PBEsol gives layered hexagonal (held flat) Al0.75Sc0.25N with La on 16.7% of the cation sites (clamped to the wurtzite phase's (0001) plane at +3% biaxial strain, one quasi-random Al28Sc12La8N48 cell) (remark: not checked against measurements) a lattice constant a of 3.468 Å and a lattice constant c of 4.628 Å.